Computed values

DFT (r2SCAN) run on orthorhombic Hf₅ScSi₄ in Amm2, (122)-oriented surface finished: surface energy γ = 2.0 J m-2
r2SCAN+rVV10 run on orthorhombic Hg₂CuTe₃ in Imm2, (141)-oriented surface finished: surface energy γ = 0.4 J m-2
r2SCAN+rVV10 run on orthorhombic SnTe in Pnma, (100)-oriented surface finished: surface energy γ = 0.2 J m-2
r2SCAN+rVV10 run on orthorhombic InNbHf₂ in Cmcm, (001)-oriented surface finished: surface energy γ = 2.1 J m-2